Computed values

PBE0-D3(BJ)//ωB97X-D3(BJ) run on gas-phase abstraction Cu(iPr-amd) + H → Cu(CH3CH(CH2)NC(CH3)NCH(CH3)CH3) + H2, iPr-amd: N,N'-diisopropylacetamidinate (remark: the same calculation in ωB97M-V missed its lab check on transition metals' reaction enthalpies) finished: enthalpy of reaction at 298 K = -40.1 kJ mol⁻¹
rev-vdW-DF2//PBE0-D3(BJ) run on the gas-phase reaction AlH(N(CH3)2)2 → AlH(N(CH3)2) + N(CH3)2 (remark: not checked against measurements) finished: reaction enthalpy at 298 K = 357.5 kJ mol⁻¹
CCSD(T)//ωB97X-D3(BJ) run on metathesis reaction B(CH3)3 + AlH3 → BH(CH3)2 + AlH2(CH3) in the gas phase (remark: not checked against measurements) finished: enthalpy of reaction at 298 K = 7.8 kJ mol⁻¹
ωB97M-V//ωB97X-D3(BJ) run on gas-phase ligand exchange Pt(acac)2 + Si2H6 → PtH(acac) + CH3C(O)CHC(CH3)OSiH2SiH3, acac: acetylacetonate (remark: not checked against measurements) finished: enthalpy of reaction at 298 K = 119.5 kJ mol⁻¹, reaction Gibbs energy Δ_rG at 100 °C and 1 bar = 92.1 kJ mol⁻¹, reaction Gibbs energy Δ_rG at 200 °C and 1 bar = 85.0 kJ mol⁻¹, reaction Gibbs energy Δ_rG at 300 °C and 1 bar = 77.8 kJ mol⁻¹, reaction Gibbs energy Δ_rG at 400 °C and 1 bar = 70.7 kJ mol⁻¹
ωB97M-V//ωB97X-D3(BJ) run on reaction of WCl5 with N2H4 to form W(NH2NH)Cl4 and HCl in the gas phase (remark: this method missed its lab check on transition metals' reaction enthalpies; strong spin-orbit coupling is left out) finished: enthalpy of reaction at 298 K = -55.0 kJ mol⁻¹, reaction Gibbs energy Δ_rG at 100 °C and 1 bar = -49.3 kJ mol⁻¹, reaction Gibbs energy Δ_rG at 200 °C and 1 bar = -48.3 kJ mol⁻¹, reaction Gibbs energy Δ_rG at 300 °C and 1 bar = -47.5 kJ mol⁻¹, reaction Gibbs energy Δ_rG at 400 °C and 1 bar = -46.8 kJ mol⁻¹
rev-vdW-DF2//PBE0-D3(BJ) run on the gas-phase reaction AlBrCl2 → AlBrCl + Cl (remark: not checked against measurements) finished: reaction enthalpy at 298 K = 456.6 kJ mol⁻¹
PBE0-D3(BJ) run on gas-phase reaction CH2F2 → CH2F + F (remark: not checked against measurements) finished: reaction enthalpy at 298 K = 485.0 kJ mol⁻¹, entropy change on reaction at a temperature of 298 K and a pressure of 1 bar = 143 J/(mol K)
CCSD(T)//ωB97X-D3(BJ) run on gas-phase reaction SiCl3(CH2CH2CH3) + Si(OH)3(Si(OH)3) → Si(OH)3(SiCl2(CH2CH2CH3)) + SiCl(OH)3, second reactant: a molecular model of an oxygen vacancy, which is an Si-Si bond; surface modeled: silica (remark: not checked against measurements) finished: enthalpy of reaction at 298 K = -16.0 kJ mol⁻¹
r2SCAN-D4//ωB97X-D3(BJ) run on metathesis reaction HfF4 + AlH3 → HfHF3 + AlH2F in the gas phase (remark: not checked against measurements) finished: enthalpy of reaction at 298 K = 30.8 kJ mol⁻¹
CCSD(T)//PBE0-D3(BJ) run on gas-phase reaction Ti(OMe)4 + SiH4 → TiH(OMe)3 + SiH3(OMe) (remark: not checked against measurements) finished: reaction enthalpy at 298 K = 62.0 kJ mol⁻¹
PBE0-D3(BJ)//ωB97X-D3(BJ) run on gas-phase abstraction Ru(EtCp)(dmpd) + CH3 → Ru(CH3C(CH2)CHC(CH2)CH2)(EtCp) + CH4, dmpd: 2,4-dimethylpentadienyl (remark: the same calculation in ωB97M-V missed its lab check on transition metals' reaction enthalpies) finished: enthalpy of reaction at 298 K = -39.5 kJ mol⁻¹
r2SCAN-D4//PBE0-D3(BJ) run on gas-phase reaction Ta(iBu)F4 → TaHF4 + Me2C=CH2 (remark: not checked against measurements) finished: reaction enthalpy at 298 K = 125.9 kJ mol⁻¹